First-principles data

orthorhombic Lu(BF4)F2 [Pnma]
functional: HSE06
calculated minimum direct band gap: 9.78 eV

monoclinic Y2Ti3WO12 [P2_1/c]
functional: r2SCAN
magnetic moment: 0.00 μB per atom

rhombohedral ZnGeP2S6 [R3]
functional: G₀W₀@r2SCAN
lowest direct r2SCAN+G0W0 bandgap: 3.38 eV
smallest vertical gap minus band gap by single-shot GW on r2SCAN orbitals: 0.15 eV

NbPdCu4 [F-43m]
functional: anisotropic Eliashberg theory in PBEsol
superconducting transition temperature from anisotropic Eliashberg theory: 2.4 K